| Crystal | Space group | Case | Method | Density of states within about 0.4 eV of the Fermi level [states/eV per atom] |
|---|---|---|---|---|
| tetragonal FeLiP | P4/nmm | Cu dopant on a Li site, doped with 25% copper | LDA | 0.572 |